With DFT (LDA), we obtain for monolayer NbOCl₂ in the NbOI₂ structure (relaxed from a polar initial structure) (remark: the same calculation in r2SCAN+rVV10 missed its lab check) a polar displacement of the metals along the metal-oxygen chain axis of 0.061 Å.